First-principles data

We ran HSE06 on the Ge_i defect in Ge (at the measured lattice, charge +1, spin 1/2, about Cs symmetry, nucleus: Ge with 5 Ge at 2.41 to 2.82 Å, 5.13 Å from the atom with the most spin) (remark: this charge is never the stable one; the isotropic part lacks core polarization) and found that its ⁷³Ge Fermi contact hyperfine interaction is -17.8 MHz and its anisotropic ⁷³Ge hyperfine coupling constant b (A∥ = a + 2b) is -1.80 MHz.

When the V_Si defect in zinc-blende Si0.5Ge0.5 (an ordered alloy, charge +1, spin 1/2, about C3v symmetry, nucleus: Ge with 4 Si at 2.40 to 2.41 Å, 4.0 Å from the atom with the most spin, mean of 3 alike) is calculated with PBEsol on HSE06 geometries (remark: sensitive to the k-mesh; the isotropic part lacks core polarization), the ⁷³Ge Fermi contact hyperfine interaction is -8.00 MHz and the anisotropic ⁷³Ge hyperfine coupling constant b (A∥ = a + 2b) is -1.90 MHz.

When the V_O defect in rutile GeO2 (charge +1, spin 1/2, about C2v symmetry, nucleus: Ge with 6 O at 1.87 to 1.95 Å, 3.41 Å from the atom with the most spin) is calculated with PBEsol on HSE06 geometries (remark: this charge is never the stable one; the isotropic part lacks core polarization), the ⁷³Ge Fermi contact hyperfine interaction is -43.9 MHz and the anisotropic ⁷³Ge hyperfine coupling constant b (A∥ = a + 2b) is -1.21 MHz.

We ran HSE06 on the C_Si–Ge_Si center in low quartz (SiO2) (charge +1, spin 1/2, about C1 symmetry, nucleus: Ge with 4 O at 1.71 to 1.82 Å, part of the defect, 4.14 Å from the atom with the most spin) (remark: the isotropic part lacks core polarization) and found that its ⁷³Ge Fermi contact hyperfine interaction is 0.09 MHz and its anisotropic ⁷³Ge hyperfine coupling constant b (A∥ = a + 2b) is -0.04 MHz.

When Ge on Si's site next to N on Si's site in diamond cubic Si in Fd-3m (charge 0, spin 1/2, about C3v symmetry, nucleus: Ge with 3 Si at 2.37 Å, part of the defect and with the most spin) is calculated with r2SCAN on HSE06 geometries (remark: sensitive to the k-mesh; the isotropic part lacks core polarization), the ⁷³Ge Fermi contact hyperfine interaction is -93.8 MHz and the anisotropic ⁷³Ge hyperfine coupling constant b (A∥ = a + 2b) is -24.6 MHz.

When the Ge_Al defect in AlN (charge 0, spin 1/2, about Cs symmetry, nucleus: Ge with 4 N at 1.97 to 2.00 Å, part of the defect and with the most spin) is calculated with DD-PBE0 on HSE06 geometries (remark: this charge is never the stable one; the isotropic part lacks core polarization), the ⁷³Ge Fermi contact hyperfine interaction is -589 MHz and the anisotropic ⁷³Ge hyperfine coupling constant b (A∥ = a + 2b) is -7.94 MHz.